We ran r2SCAN meta-GGA on IrAsP (P21) and found that its bulk modulus K is 187 GPa. When CaPu₄O₁₂ (C2/m) is calculated with r²SCAN+U, the E above hull is 177 meV atom⁻¹ and the density is 7.30 g/cc.